First-principles data

| Formula | Functional | Remark | Result |
|---|---|---|---|
| melt-quenched amorphous Si-B-La-O-N (cation ratio Si:B:La = 58:27:15, N/(N+O) = 0.42) | r2SCAN with HSE06's shift | a learned potential made the glass | calculated Tauc gap 4.77 eV; refractive index at 633 nm 1.819 |
| melt-quenched amorphous C:H (22 at.% H, ρ = 2.392 g/cm³) | r2SCAN+rVV10 | a learned potential made the glass | Young's modulus 317 GPa; mean coordination 3.36; mean bond length 1.471 Å; formation energy 0.379 eV/atom; pressure 9.1 GPa |
| amorphous Hf52Ti48 oxide | r2SCAN | a learned potential made the glass | static dielectric constant 26.0 |
| melt-quenched amorphous (Zr₀.₈₈Hf₀.₁₂)O₂ | r2SCAN+rVV10 | a learned potential made the glass | density 6.076 g/cm³; Young's modulus 136 GPa; mean coordination of the cations 6.59; mean bond length 2.135 Å; formation energy -3.67 eV/atom |
| amorphous Hf27Ta27Zr24La22 oxide | r2SCAN+rVV10 | a learned potential made the glass | density 7.416 g/cm³; Young's modulus 119 GPa; mean coordination of the cations 6.51; mean bond length 2.182 Å; formation energy -3.55 eV/atom |
| amorphous As38Sb21Te27Se14 | r2SCAN+rVV10 | a learned potential made the glass | density 5.323 g/cm³; Young's modulus 20.2 GPa; mean coordination 2.68; mean bond length 2.657 Å; formation energy 0.0375 eV/atom |
| melt-quenched amorphous Ge–Se–S (19 at.% Ge, 54 at.% Se and 27 at.% S) | r2SCAN with HSE06's shift | a learned potential made the glass | refractive index at 1550 nm 2.323 |
| amorphous Si38Te57Se5 | r2SCAN | a learned potential made the glass | static dielectric constant 11.0 |
| melt-quenched amorphous aluminum magnesium oxide (Mg/(Al+Mg) = 0.2) | r2SCAN+rVV10 | a learned potential made the glass | density 3.063 g/cm³; Young's modulus 148 GPa; mean coordination of the cations 4.55; mean bond length 1.847 Å; formation energy -3.17 eV/atom |
| melt-quenched amorphous InSnZnGeOx (In:Sn:Zn:Ge = 51:29:12:8) | r2SCAN with HSE06's shift | a learned potential made the glass | refractive index at 633 nm 2.075 |
| melt-quenched amorphous Ge–Sb–Te–Se (5 at.% Ge, 46 at.% Sb, 31 at.% Te and 18 at.% Se) | r2SCAN with HSE06's shift | a learned potential made the glass; this method failed a lab check: Tauc gap, between like materials | calculated Tauc gap 0.563 eV |
| melt-quenched amorphous Ge–Si–Sb–Se (15 at.% Ge, 28 at.% Si, 9 at.% Sb and 48 at.% Se) | r2SCAN | a learned potential made the glass | static dielectric constant 11.1 |
| amorphous Si72Ca17Y11 oxynitride with 33% N | r2SCAN with HSE06's shift | a learned potential made the glass | calculated Tauc gap 5.16 eV; refractive index at 633 nm 1.750 |
| melt-quenched amorphous Si-Ca-O-N (cation ratio Si:Ca = 60:40, N/(N+O) = 0.48) | r2SCAN | a learned potential made the glass | static dielectric constant 10.6 |
| melt-quenched amorphous ZrBaOx (Zr:Ba = 56:44) | r2SCAN with HSE06's shift | a learned potential made the glass | calculated Tauc gap 5.10 eV; refractive index at 633 nm 1.979 |
| melt-quenched amorphous HfSrTiZrOx (Hf:Sr:Ti:Zr = 60:21:10:9) | r2SCAN | a learned potential made the glass | static dielectric constant 17.5 |
| amorphous Ta29Zr25Hf23Si23 oxide | r2SCAN+rVV10 | a learned potential made the glass | density 6.244 g/cm³; Young's modulus 95.9 GPa; mean coordination of the cations 5.55; mean bond length 1.991 Å; formation energy -3.29 eV/atom |
| melt-quenched amorphous BiHfTeOx (Bi:Hf:Te = 44:28:28) | r2SCAN with HSE06's shift | a learned potential made the glass | calculated Tauc gap 3.50 eV; refractive index at 633 nm 2.245 |
| melt-quenched amorphous InSnWMgOx (In:Sn:W:Mg = 44:23:20:13) | r2SCAN+rVV10 | a learned potential made the glass | density 6.540 g/cm³; Young's modulus 96.9 GPa; mean coordination of the cations 5.60; mean bond length 2.063 Å; formation energy -2.02 eV/atom |
| amorphous Si11Ge6Sb6Te77 | r2SCAN with HSE06's shift | a learned potential made the glass; this method failed a lab check: Tauc gap, between like materials | calculated Tauc gap 0.657 eV |
| melt-quenched amorphous titanium tantalum oxide (Ta/(Ti+Ta) = 0.23) | r2SCAN with HSE06's shift | a learned potential made the glass | calculated Tauc gap 4.09 eV; refractive index at 633 nm 2.373 |
| melt-quenched amorphous HfZrMgSiOx (Hf:Zr:Mg:Si = 43:24:19:14) | r2SCAN with HSE06's shift | a learned potential made the glass | calculated Tauc gap 5.53 eV; refractive index at 633 nm 1.979 |
| amorphous C61H24B15 at 2.814 g/cm³ | r2SCAN | a learned potential made the glass | static dielectric constant 9.12 |
| melt-quenched amorphous silicon germanium titanium oxide (Si₀.₅₅Ge₀.₄Ti₀.₀₅O₂) | r2SCAN | a learned potential made the glass | static dielectric constant 4.96 |